Simulation summary

NiCo3Mn4 in I4/mmm by rVV10 → orbital part of the moment on the most strongly magnetic element 0.019 μ_B, Poisson's ratio from the Hill-averaged bulk and shear moduli 0.276, polycrystalline longitudinal sound velocity 6.289 km s⁻¹, isotropic aggregate VS 3.499 km s⁻¹, Debye temperature derived from elastic moduli 506.8 K
NiCo in P4/nmm by DFT (LDA) → orbital part of the moment on the most strongly magnetic element 0.071 μ_B